compound & symmetry & system & method & result \\
\hline
tetragonal STO & - & point defect Sr_Ti⁰, supercell size: 40 atoms & GGA-PBEsol & total spin moment per cell 2 μ_B; maximum site-projected spin moment 0.414 μ_B \\
Cu5Pd(100) slab & Cmmm & 3.7 Å thick & GGA-PBEsol & specific surface energy 1.85 J/m² \\
OsSrO3(001) slab & C2/m & 16.4 Å thick & r²SCAN & specific surface energy 0.94 J/m² \\
TlBeCl3 & C2/m & - & GGA-PBEsol & θD from the mean sound velocity 135.7 K \\
CdMg2Se3(010) slab & Cc & 19.0 Å thick & HSE & mean nearest-neighbour (NN) spacing 2.565 Å; slab thickness between the outermost nuclei 17.27 Å; shortest interatomic distance 2.498 Å \\
In4MgSr5(110) slab & P4/mmm & 5.7 Å thick & HSE & density of electronic states g(E) within roughly 0.2 eV on either side of the Fermi level 0.646 states/eV per atom \\
Hf5Sc3N8 & R-3m & - & HSE & density of electronic states g(E) within roughly 0.4 eV on either side of the Fermi level 0.215 states/eV per atom \\
Ga5Ru6Ta(010) slab & Cmmm & 19.2 Å thick & GGA-PBEsol & density of electronic states g(E) within roughly 0.2 eV on either side of the Fermi level 0.767 states/eV per atom \\